At the binary-encounter-Bethe (BEB) theory on G0W0 levels//ωB97X-D3(BJ) level, gaseous Co(iPr-amd) (name: (N,N'-diisopropylacetamidinato)cobalt) (remark: not checked against measurements) shows a peak total electron-impact ionization cross section of 33.4 Å² and an electron energy at the peak of the ionization cross section of 77 eV.

At the binary-encounter-Bethe (BEB) theory on G0W0 levels//ωB97X-D3(BJ) level, gaseous CHF2I (name: difluoroiodomethane) (remark: this method missed its lab check) shows a peak total electron-impact ionization cross section of 9.19 Å².

According to binary-encounter-Bethe (BEB) theory on G0W0 levels//ωB97X-D3(BJ), gaseous Nb(NtBu)Cl3 (name: (tert-butylimido)trichloroniobium) (remark: not checked against measurements) has a peak total electron-impact ionization cross section of 28.0 Å² and an electron energy at the peak of the ionization cross section of 72 eV.

At the binary-encounter-Bethe (BEB) theory on G0W0 levels//ωB97X-D3(BJ) level, gaseous MoH5 (name: molybdenum pentahydride) (remark: not checked against measurements) shows a peak total electron-impact ionization cross section of 8.38 Å² and an electron energy at the peak of the ionization cross section of 64 eV.